DFT results

1. wurtzite-phase AlN(0001) layer between two nickel (110) contacts held at the same potential, 8 cation planes thick, fcc Ni strained to fit the film, abrupt single-domain model, at the interface that the polarization points toward: r2SCAN+rVV10 (remark: not checked against measurements) areal density of contacts from the film's Al to the electrode's Ni 24.0 per nm², shortest length of contacts from the film's Al to the electrode's Ni 2.31 Å, mean length of contacts from the film's Al to the electrode's Ni 2.58 Å